[ωB97M-V/C-PCM//B3LYP-D4] attack of H2O2 on the oxidized titanium nitride surface model TiF3-NH2 in water that cleaves Ti–N and leaves O–O intact, explicit solvation by 3 further H2O, 1 mol dm⁻³ etchant, mechanism in which the metal first coordinates the new ligand (remark: this method missed its lab check; the change with temperature is unreliable; the metal has fewer neighbors than in many solids, so may react far more easily than its film; the metal may hold too few waters; ωB97M-V's barriers on metals are below measured ones): log10 of the Eyring rate per bond in s⁻¹ (80 °C, 1 mol/L of etchant) = 6.9
[ωB97M-V/C-PCM//B3LYP-D4] H3PO4 attack on a SiF3-OSi(OH)3 cluster representing SiO2 with Si–O bond rupture in aqueous medium, no added explicit waters, c(etchant) = 1 mol dm⁻³, via an associative pathway (remark: this method missed its lab check; the change with temperature is unreliable): log10 of the Eyring rate per bond in s⁻¹ (80 °C, 1 mol/L of etchant) = 2.5, log10 of the Eyring rate per bond in s⁻¹ (160 °C, 1 mol/L of etchant) = 2.7
[PBE0-D3(BJ)/SMD//B3LYP-D4] oxidation of the Si-Si bond in the silicon cluster model SiH(OH)2-SiH3 by aqueous H2O2/HF, 3 additional explicit water molecules, 1 M preassociated etchant, stepwise oxidation (remark: this method missed its lab check; the change with temperature is unreliable): log10 of the Eyring rate per bond in s⁻¹ (80 °C, 1 mol/L of preassociated etchant) = 0.4
[LC-ωPBE-D3(BJ)/SMD//B3LYP-D4] the aqueous oxidation of the Si-H bond of SiH(NH2)2-H (a cluster model of hydrogen-rich nitride or polysilazane) by peracetic acid, 3 further explicit waters, etchant at 1 mol/L, multistep oxidation (remark: this method missed its lab check; the change with temperature is unreliable; probably overstates the barrier, as another protonated group would leave first): log10 of the Eyring rate per bond in s⁻¹ (80 °C, 1 mol/L of etchant) = 1.6
[DLPNO-CCSD(T)/CBS//B3LYP-D4 plus ωB97M-V/SMD solvation] aqueous cleavage of the Si-O bond of Si(OH)F2-OH by F⁻ with NH4⁺, 3 more waters included explicitly, 1 mol dm⁻³ etchant with its components already associated, proceeds associatively (remark: this method missed its lab check; the change with temperature is unreliable): log10 of the Eyring rate per bond in s⁻¹ (80 °C, 1 mol/L of preassociated etchant) = 4.2
[r2SCAN-D4/SMD//B3LYP-D4] aqueous Hf–N bond cleavage by HF and H3O⁺ in the Hf(OH)3-NHHf(OH)3 cluster model of an oxidized hafnium nitride surface, via initial addition of the incoming ligand to the metal, 1 M etchant as a preformed complex, 3 added explicit waters (remark: this method missed its lab check; the metal has fewer neighbors than in many solids, so may react far more easily than its film; the metal may hold too few waters; ωB97M-V's barriers on metals are below measured ones; forms with a further bridge, which can be much lower, were left out): log10 of the Eyring rate per bond in s⁻¹ (25 °C, 1 mol/L of preassociated etchant) = 2.9
[DLPNO-CCSD(T)/CBS//B3LYP-D4 plus ωB97M-V/SMD solvation] cleavage of the B–N bond between B(NH2)(OH) and NHB(NH2)2 by HF (aq), cluster model of BN, microsolvated by 3 extra waters, 1 mol/L etchant, associative route (remark: this method missed its lab check; the change with temperature is unreliable; probably overstates the barrier, as another protonated group would leave first): log10 of the Eyring rate per bond in s⁻¹ (80 °C, 1 mol/L of etchant) = 5.2
[r2SCAN-D4/SMD//B3LYP-D4] the aqueous oxidation of the Si-H bond of SiH2(SiH3)-H (a cluster model of silicon) by H2O2 with NH3, 3 further explicit waters, etchant at 1 mol/L, its parts already together, multistep oxidation (remark: this method missed its lab check; the change with temperature is unreliable): log10 of the Eyring rate per bond in s⁻¹ (80 °C, 1 mol/L of preassociated etchant) = 1.6
[ωB97M-V/SMD//B3LYP-D4] NH2OH (O-attack) cleavage of the Si-N bond of Si(NH2)2(OH)-NHSiH3 in water (cluster model of silicon nitride), microsolvated by 3 extra waters, 1 mol/L etchant, associative route (remark: this method missed its lab check; a deeper minimum may come first, from which it would be higher; ωB97M-V's Si-N barriers are far below those from measured etch rates): log10 of the Eyring rate per bond in s⁻¹ (25 °C, 1 mol/L of etchant) = 2.2, log10 of the second-order Eyring rate constant per bond in L mol⁻¹ s⁻¹ (25 °C, dilute limit) = 2.2
[r2SCAN-D4/SMD//B3LYP-D4] breaking of the Si-N bond in a cluster model of SiBN, SiF3-NHBH2, on reaction with OH⁻ in the aqueous phase, microsolvated by 3 extra waters, 1 mol/L etchant, associative route (remark: this method missed its lab check; the change with temperature is unreliable; ωB97M-V's Si-N barriers are far below those from measured etch rates): log10 of the Eyring rate per bond in s⁻¹ (80 °C, 1 mol/L of etchant) = 0.3
[ωB97M-V/C-PCM//B3LYP-D4] Ge–O bond cleavage in Ge(OH)3-OSiH3, a cluster model of oxidized SiGe, via acidic hydrolysis with H3O⁺ in aqueous solution, no added explicit waters, c(etchant) = 1 mol dm⁻³, via an associative pathway (remark: this method missed its lab check; the change with temperature is unreliable; with so few waters the barrier may be far off): log10 of the Eyring rate per bond in s⁻¹ (80 °C, 1 mol/L of etchant) = 5.8, log10 of the Eyring rate per bond in s⁻¹ (160 °C, 1 mol/L of etchant) = 5.8
[r2SCAN-D4/SMD//B3LYP-D4] Hf-O bond cleavage of cluster Hf(OH)3-OHf(OH)3 (modelling HfO2) by aqueous oxalic acid, explicit solvation by 3 further H2O, 1 mol dm⁻³ etchant, mechanism in which the metal first coordinates the new ligand (remark: this method missed its lab check; the change with temperature is unreliable; the metal has fewer neighbors than in many solids, so may react far more easily than its film; the metal may hold too few waters; ωB97M-V's barriers on metals are below measured ones; forms with a further bridge, which can be much lower, were left out): log10 of the Eyring rate per bond in s⁻¹ (80 °C, 1 mol/L of etchant) = 4.8